Calculated properties

Compound & Space group & System & Theory & Remark & Result \\
\hline
benitoite-type BaSi$_4$O$_9$ & - & - & r2SCAN & - & calculated lowest direct band-gap energy E$_{dir}$ 5.247 eV \\
Ba$_2$BiBr & R$\bar{3}$m & -2% biaxial strain in the (0001) plane & HSE06 & - & calculated band gap 1.3 eV \\
HfZr$_2$TiTe$_8$ & P2/m & at 2 GPa & rVV10 & - & density of electronic states g(E) within roughly 0.4 eV on either side of the Fermi level 0.406 states/eV per atom \\
HfVMo2N4 & P3m1 & - & optPBE-vdW & doubtful: the average over energy may be far from the value at the Fermi level itself, and can even change the other way & density of electronic states g(E) within roughly 0.2 eV on either side of the Fermi level 0.475 states/eV per atom \\
BaVMnP2 & I-4m2 & -1.5% biaxial strain in the (001) plane & PBEsol & doubtful & cell parameter a 3.719 angstrom; lattice parameter c 13.25 angstrom; crystal density 5.530 g/cm^3; mean NN distance 2.514 angstrom; shortest Ba–neighbor distance in the first coordination shell 3.250 angstrom; longest center-to-vertex distance in the Ba coordination polyhedron 3.250 angstrom \\
ZrCr$_2$AlC$_2$ & P6$_3$/mmc & - & PBEsol & - & density of electronic states g(E) within roughly 0.4 eV on either side of the Fermi level 0.682 states/eV per atom; near-E$_F$ spin polarization 27.23 %; shear modulus (VRH average) 110.6 GPa; Hill Young's modulus E$_H$ 270.6 GPa; C11 298.6 GPa; C12 72.62 GPa \\
Tl$_2$Cu$_2$ZrSe$_4$ & C2/m & -1% biaxial strain in the (001) plane & r2SCAN & - & average volume per atom 23 Å3/atom \\
CeAuOS & Cmme & - & mBEEF & - & density of electronic states g(E) within roughly 0.2 eV on either side of the Fermi level 0.412 states/eV per atom; near-E$_F$ spin polarization 95.76 %; highest spin moment of any atom 0.831 μ_B \\